Calculated properties

## Br9CsHf2 [P2/c], S dopant on a Br site (site 2 of 5), 1-in-36 replacement
r²SCAN results
net spin magnetic moment per cell: 1 μ_B
highest spin moment of any atom: 0.618 μ_B

## SrIr2O6 [P-31m], Pt substituting for Ir, 1 in 6
r²SCAN results
remark: doubtful
lattice constant a: 5.298 Å
unit cell dimension c: 5.231 Å
average nearest-neighbor distance at the 6-coordinate dopant site: 2.002 Å
relative variation of the volume per atom: 0.319 %

## Mn2W [Fd-3m], Ti dopant on a Mn site, 1-in-16 replacement
PET-OMat-S (machine-learned potential) results
substitutional energy: 0.22 eV

## calcium monoaluminate [P2_1/m], (010) facet, slab thickness = 7.5 Å
LDA results
remark: doubtful: it includes the strain energy of another functional's geometry
γ_surf: 1.40 J m⁻²

## SrPtZn [P63/mmc], (11-20) surface, 8.7 Å film
GGA-PBEsol results
work function: 3.28 eV

## Al2Ga5N5P2 [Cm]
r²SCAN results
lattice constant a: 24.08 Å
cell length b: 3.355 Å
unit cell dimension c: 4.712 Å
crystallographic density Dx: 4.751 g cm⁻³
mean nearest-neighbour distance: 1.987 Å
conventional-cell β: 101.0 °

## AuS4V2 [Imm2], (100) facet, slab thickness = 6.3 Å
GGA-PBEsol results
DOS within ~0.2 eV of EF: 0.403 states/eV per atom

## Bi2Sc6Zn [P-62m], (10-10) facet, slab thickness = 20.2 Å
GGA-PBEsol results
work function: 3.45 eV

## AsMgPd2 [Pnma], (001) facet, slab thickness = 8.4 Å
r²SCAN results
γ_surf: 0.99 J m⁻²

## TlSnCl3 [R3c], neutral Sn-on-Tl antisite, 30-atom cell
GGA-PBEsol results
net spin magnetic moment per cell: 1 μ_B
highest spin moment of any atom: 0.267 μ_B

## ordered AlAs0.6Sb0.4 [R3m], neutral As antisite on the Al site (site 5 of 5), pure-element reservoirs, 40-atom supercell
optB86b-vdW results
remark: doubtful: it includes the strain energy of another functional's geometry
energy of formation: 1.94 eV

## N7Nb4Zr3 [Cm], neutral Zr monovacancy (site 2 of 3), pure-element reservoirs, 42-atom supercell
r2SCAN+SOC results
remark: doubtful: it includes the strain energy of another functional's geometry
energy of formation: 2.33 eV

## AuCuNi2 [I-4m2]
GGA-PBEsol results
remark: without LO-TO splitting
highest optical phonon frequency at Γ: 247 cm^-1

## Fe2MoPt3 [P4/mmm], (110) facet, slab thickness = 7.6 Å
r²SCAN results
work function: 4.86 eV

## K4O12Zr5 [P-3m1], Ba dopant on a K site (site 2 of 2), 1-in-8 replacement
GGA-PBEsol results
substitutional energy: -0.77 eV

## CuGaHf2 [Fm-3m]
r2SCAN-L results
E_form: -0.27 eV/atom

## Sr4Te5Y [I4/m], neutral Y antisite on the Te site (next to 4 Sr and 2 Y), pure-element reservoirs, 30-atom supercell
WC results
remark: doubtful: it includes the strain energy of another functional's geometry
energy of formation: 6.98 eV

## Al5As4Ga2Sb3 [R3m], neutral Sb antisite on the As site (site 1 of 4), 42-atom supercell
HSE12 results
computed max. energy gap near EF: 1.123 eV
computed gap between the highest occupied and lowest unoccupied levels: 1.123 eV

## AuCa4Pt [P4/mmm], (101) facet, slab thickness = 8.1 Å
vdW-DF-C09 results
work function: 1.82 eV

## HfMoSi4 [P4/mmm], (110) facet, slab thickness = 6.8 Å
HSE results
remark: doubtful: it includes the strain energy of another functional's geometry
γ_surf: 1.98 J m⁻²

## AgAl2CuS2Te2 [P1]
rSCAN results
directionally averaged hole effective mass (harmonic mean): 0.458 m₀

## CoGaZr4 [P4/mcc], (101) facet, slab thickness = 8.3 Å
PET-OMat-S (machine-learned potential) results
γ_surf: 1.55 J m⁻²

## CoIrLa6 [R-3]
r²SCAN results
E_form: -0.24 eV/atom

## Al4IrNi2Ru [R-3m], (11-20) facet, slab thickness = 6.2 Å
r²SCAN results
work function: 4.87 eV

## Ni2PdTi2 [P4/mbm], (100) facet, slab thickness = 10.1 Å
EAM (force field) results
γ_surf: 1.53 J m⁻²

## As4CoRh3S4 [R3]
DSH results
strong-absorption onset (α = 10 μm⁻¹): 2.248 eV
reflectance at 589 nm: 44.87 %
refractive index at 589 nm: 5.056
extinction coefficient at 589 nm: 0.100
refractive index at 193 nm: 1.736
extinction coefficient at 193 nm: 2.669

## ferroelectric lithium metatantalate [R3c], Ba dopant on a Ta site, 1-in-8 replacement
r²SCAN results
remark: doubtful: two programs disagree under PBEsol
substitutional energy: 10.10 eV

## WPt12 [Im-3]
GAM results
DOS within ~0.4 eV of EF: 1.122 states/eV per atom

## IS2SbSr [P2_1/m], (010) facet, slab thickness = 15.7 Å
GGA-PBEsol results
electron affinity χ: 3.51 eV

## AuNi4 [C2/m]
GGA-PBEsol results
remark: doubtful: it relaxed to a cell whose proportions differ from the given one's by over 8%
DOS within ~0.4 eV of EF: 1.496 states/eV per atom
spin polarization near EF: -61.17 %
G_VRH: 73.61 GPa
VRH-averaged elastic modulus E: 197.8 GPa
highest spin moment of any atom: 0.656 μ_B
Poisson's ratio (Hill): 0.343

## IrCu2O5 [C2/c], N substituting for O (2-fold site), 1 in 30
HSE results
remark: doubtful: it includes the strain energy of another functional's geometry
substitutional energy: 2.70 eV

## KTe2Zr [R3m], (11-20) facet, slab thickness = 6.1 Å
HSE results
work function: 3.43 eV